DFT results

Q: What does PBEsol ΔSCF on r²SCAN+rVV10 geometries give for a C atom (bonded to 3 H and Al; one of 2 alike) of intact adsorbed AlMe2(OiPr) on Si(100)-(2×1) with one OH and one H coadsorbed on each dimer in a non-alternating arrangement along the row (adsorbed at a surface density of 0.85 × 10¹⁴ per cm²) (remark: not checked against measurements)?
A: The C 1s core-level shift (CLS) referenced to C coordinated by 3 H and Al in the free Al(CH3)2(OiPr) molecule is -2.41 eV.

Task: estimate the PBEsol ΔSCF on r²SCAN+rVV10 geometries result for a C atom (bonded to 4 C) of intact adsorbed tBuCOOH on bare TiN(100) (coverage 0.86 per nm²) (remark: not checked against measurements; at best metastable, as a reacted form is lower; the hole is probably overscreened in this small cell).
Answer: core-level C 1s binding-energy shift (relative to C bonded to 4 C in gaseous tBuCOOH, after adding the adsorbate-free surface's work function) -2.32 eV

Q: What does r²SCAN ΔSCF on r²SCAN+rVV10 geometries give for a C atom (bonded to 3 H and C; C-C 1.53 Å) of intact adsorbed SiMe3(NEt2) on Ru(0001), with a quarter layer of O in hcp hollows (2×2) (coverage 0.99 per nm²) (remark: not checked against measurements)?
A: The core-level C 1s binding-energy shift (relative to C bonded to 3 H and C in gaseous SiMe3(NEt2), after adding the adsorbate-free surface's work function) is -0.77 eV, the initial-state part of the C 1s shift (relative to C bonded to 3 H and C in gaseous SiMe3(NEt2), after adding the adsorbate-free surface's work function) is 1.69 eV and the final-state (screening) part of the C 1s shift (relative to C bonded to 3 H and C in gaseous SiMe3(NEt2), after adding the adsorbate-free surface's work function) is -2.46 eV.

Task: estimate the r²SCAN ΔSCF on r²SCAN+rVV10 geometries result for a C atom (in C2H6Al; bonded to 3 H and Al; one of 2 alike) of reacted AlMe3 (split into C2H6Al (on Ge) and CH3 (on Ge)) on bare Ge(100) in the p(2×2) buckled-dimer reconstruction (adsorbed at a surface density of 0.78 × 10¹⁴ per cm²) (remark: not checked against measurements; other products may be lower).
Answer: C 1s binding energy shift relative to C bonded to 3 H and Al in gas-phase trimethylaluminum -1.01 eV, initial-state C 1s binding-energy shift vs. C bound to 3 H and Al in gas-phase trimethylaluminum 0.83 eV and final-state (screening) part of the C 1s shift (relative to C bonded to 3 H and Al in gaseous AlMe3) -1.84 eV

Q: What does HSE06 ΔSCF on r²SCAN+rVV10 geometries give for a C atom (in C3H6O; bonded to O and 2 C, and to C of the surface) of reacted acetone (turned into C4H9O (with CH3 from the slab, on Si)) on amorphous SiO2 bearing 4.1 silicon-bound CH3 groups per square nanometer (adsorbed at a surface density of 0.69 × 10¹⁴ per cm²) (remark: not checked against measurements; one small patch, and a learned potential made the glass; other products may be lower)?
A: The core-level C 1s binding-energy shift (relative to C bonded to O and 2 C in gaseous acetone) is -1.82 eV.

Task: estimate the RPBE ΔSCF on r²SCAN+rVV10 geometries result for a C atom (bonded to 2 H and 2 C; one of 2 alike) of intact adsorbed BuNH2 on O(2×1)/Mo(110) with threefold-hollow adsorption at θ_O = 0.5 (adsorbed at a surface density of 0.89 × 10¹⁴ per cm²) (remark: not checked against measurements; the hole is probably overscreened in this small cell).
Answer: core-level C 1s binding-energy shift (relative to C bonded to 2 H and 2 C in gaseous BuNH2, 1.52 and 1.52 Å from its heavy neighbours, after adding the adsorbate-free surface's work function) -0.41 eV

Q: What does HSE06 ΔSCF on r²SCAN+rVV10 geometries give for a C atom (bonded to H and 2 C) of intact adsorbed hexafluoroacetylacetone (enol) on surface-fluorinated (-111)-oriented monoclinic HfO2 (fluorine areal density 18.3 nm⁻²) (adsorbed at a surface density of 0.76 × 10¹⁴ per cm²) (remark: not checked against measurements; the surface is metastable, as it has a lower form; a bond of the surface opens)?
A: The C 1s core-level shift relative to C bonded to H and 2 C in gas-phase Hhfac is 0.00 eV.

Task: estimate the PBEsol ΔSCF on r²SCAN+rVV10 geometries result for a C atom (in C2H6N; bonded to 3 H and N; one of 2 alike) of the adsorbed product of the step SiMe3(NMe2) → SiMe3* + NMe2* on bare β-Si3N4(0001) (coverage 0.67 per nm²) (remark: not checked against measurements; the surface is metastable, as it has a lower form; the product may have lower forms).
Answer: C 1s CLS (reference: C bonded to 3 H and 1 N in gaseous TMSDMA) -0.36 eV

Task: estimate the r²SCAN ΔSCF on HSE06 geometries result for a C atom (bonded to 4 Si at 1.88 to 1.90 Å; 6.4 Å into the 4H-SiC from the interface at the Si face (0001) of 4H-SiC) in a stack of atomistic model 4 of SiO2 on the basal planes of 4H-SiC (remark: atoms' shifts narrowly missed their lab check; one small model of the interface).
Answer: C 1s core-level shift with respect to the mean binding energy in the 4H-SiC interior 0.00 eV

Q: What does RPBE ΔSCF on r²SCAN+rVV10 geometries give for a C atom (in C8H10O2Ru; bonded to 3 H and C; one of 2 alike) of the adsorbed product of the step Ru(dmbd)(CO)3 → Ru(dmbd)(CO)2* + CO* (dmbd = 2,3-dimethylbutadiene) on uncovered (111) face of rhodium (adsorbed at a surface density of 1.01 × 10¹⁴ per cm²) (remark: not checked against measurements; the product may have lower forms; a charge-transfer final state, so the main line may lie higher)?
A: The core-level C 1s binding-energy shift (relative to C bonded to 3 H and C in gaseous Ru(dmbd)(CO)3, after adding the adsorbate-free surface's work function) is -1.50 eV.

Task: estimate the PBEsol ΔSCF on r²SCAN+rVV10 geometries result for a C atom (in CH3S; bonded to 3 H and S; one of 2 alike) of reacted Me2S2 (split into 2 × CH3S (on Cu)) on uncovered (111) face of copper (adsorbed at a surface density of 1.14 × 10¹⁴ per cm²) (remark: not checked against measurements; other products may be lower).
Answer: core-level C 1s binding-energy shift (relative to C bonded to 3 H and S in gaseous Me2S2, after adding the adsorbate-free surface's work function) -1.69 eV

Task: estimate the HSE06 ΔSCF on r²SCAN+rVV10 geometries result for a C atom (bonded to 2 H, N and C; one of 2 alike) of intact adsorbed SiH3(NEt2) on amorphous Al2O3 surface at a coverage of 7.2 OH per nm² (adsorbed at a surface density of 0.90 × 10¹⁴ per cm²) (remark: not checked against measurements; one small patch, and a learned potential made the glass; the surface is metastable, as it has a lower form).
Answer: core-level C 1s binding-energy shift (relative to C bonded to 2 H, N and C in gaseous SiH3(NEt2)) -0.17 eV

Task: estimate the r²SCAN ΔSCF on r²SCAN+rVV10 geometries result for a C atom (in C4H10Al; bonded to 3 H and C; one of 2 alike) of reacted AlEt3 (split into C4H10Al (on Co) and C2H5 (on Co)) on uncovered (0001) face of cobalt (adsorbed at a surface density of 1.19 × 10¹⁴ per cm²) (remark: not checked against measurements; other products may be lower).
Answer: core-level C 1s binding-energy shift (relative to C bonded to 3 H and C in gaseous AlEt3, after adding the adsorbate-free surface's work function) -1.04 eV, initial-state part of the C 1s shift (relative to C bonded to 3 H and C in gaseous AlEt3, after adding the adsorbate-free surface's work function) 0.92 eV and final-state (screening) part of the C 1s shift (relative to C bonded to 3 H and C in gaseous AlEt3, after adding the adsorbate-free surface's work function) -1.96 eV

Task: estimate the r²SCAN ΔSCF on r²SCAN+rVV10 geometries result for a C atom (bonded to 3 H and Si) of intact adsorbed SiMe2(NMe2)2 on clean, distorted cubic TaN(100) surface (adsorbed at a surface density of 0.65 × 10¹⁴ per cm²) (remark: not checked against measurements; the thin slab distorts; the surface is metastable, as it has a lower form; partly dissociated, with a bond stretched by over 18%; the slab is probably too thin, so it may be 0.4 eV off; the hole is probably overscreened in this small cell).
Answer: C 1s XPS chemical shift vs. C bonded to 3 H and Si in BDMADMS vapor with the adsorbate-free surface's work function added -0.89 eV and final-state (screening) part of the C 1s shift (relative to C bonded to 3 H and Si in gaseous SiMe2(NMe2)2, after adding the adsorbate-free surface's work function) -1.68 eV

Q: What does PBEsol ΔSCF on r²SCAN geometries give for interstitial silicon in 4H-silicon carbide (P63mc) (4H polytype, charge -2, on the Si site with 4 C at 1.88 to 1.89 Å, atom: C with 4 Si at 1.78 to 1.92 Å, 1.9 Å from the defect) (remark: such values missed their lab check)?
A: The C 1s XPS chemical shift vs. the equivalent site in the defect-free crystal is -1.38 eV and the C 1s core-level shift with respect to the site-averaged pristine bulk value is -1.35 eV.

Task: estimate the HSE06 ΔSCF on r²SCAN+rVV10 geometries result for a C atom (bonded to 3 H and N; C-N 1.46 Å) of intact adsorbed Hf(NMe2)4 on bare (-111) surface of monoclinic ZrO2 (adsorbed at a surface density of 0.75 × 10¹⁴ per cm²) (remark: not checked against measurements).
Answer: C 1s core-electron binding energy shift (ΔCEBE) relative to C coordinated by 3 H and one N in the free TDMAH molecule -0.15 eV